Computed values

[PW6B95-D3(BJ)//ωB97X-D3(BJ)] gas-phase reaction MoOCl4 + C6H5OH → Mo(OC6H5)(OH)Cl4, second reactant: a molecular model of a phenolic hydroxyl; surface modeled: an oxidised carbon mask, or a resist (remark: not checked against measurements): heat of reaction ΔH at 298 K = 18.5 kJ/mol
[PW6B95-D3(BJ)//ωB97X-D3(BJ)] the gas-phase oxidative addition Ru(tmm)(CO)2 + HI → RuH(tmm)I(CO)2, tmm: trimethylenemethane (remark: the same calculation in ωB97M-V missed its lab check on transition metals' reaction enthalpies; a species has a lower, rearranged form; a species is a high-lying triplet, not what would really form): heat of reaction ΔH at 298 K = 39.4 kJ/mol
[PW6B95-D3(BJ)//ωB97X-D3(BJ)] metathesis reaction ZrF4 + Al(CH3)3 → Zr(CH3)F3 + Al(CH3)2F in the gas phase (remark: not checked against measurements): heat of reaction ΔH at 298 K = 14.9 kJ/mol
[ωB97M-V//PBE0-D3(BJ)] the gas-phase reaction Be(OtBu)2 → Be(OH)(OtBu) + Me2C=CH2 (remark: not checked against measurements): heat of reaction at 298 K (ΔH, negative if exothermic) = 59.2 kJ/mol, reaction free energy at 298 K and 1 bar = 3 kJ/mol, reaction free energy at 500 K and 1 bar = -38 kJ/mol, reaction free energy at 700 K and 1 bar = -79 kJ/mol
[r2SCAN-D4//ωB97X-D3(BJ)] protolytic elimination of H2 from SiHCl3 + H2O2 to form SiCl3OOH in the gas phase: heat of reaction ΔH at 298 K = -89.6 kJ/mol
[CCSD(T)//PBE0-D3(BJ)] gas-phase reaction RuHCl2 → RuCl + HCl (remark: not checked against measurements; spin-orbit coupling is treated only roughly; the program warned about an electronic state): heat of reaction at 298 K (ΔH, negative if exothermic) = 213.6 kJ/mol
[rev-vdW-DF2//PBE0-D3(BJ)] gas-phase reaction CH3C(CH3)NH → CH3CNH + CH3: ΔH_rxn at 298 K = 357.5 kJ/mol
[r2SCAN-D4//ωB97X-D3(BJ)] gas-phase silylation reaction Zn(C2H5)2 + SiHCl3 → Zn(SiCl3)(C2H5) + C2H6 (remark: not checked against measurements): heat of reaction ΔH at 298 K = -58.4 kJ/mol